Computed values

Calculations on Ag on Mg's site in MgO in Fm-3m (charge +1, spin 1, about Oh symmetry, nucleus: Mg with 6 O at 2.08 to 2.13 Å, 3.01 Å from the atom with the most spin, mean of 12 alike) with DD-PBE0 on HSE06 geometries (remark: the sign means little, as η is near 1) yield a CQ(²⁵Mg) of -1.43 MHz.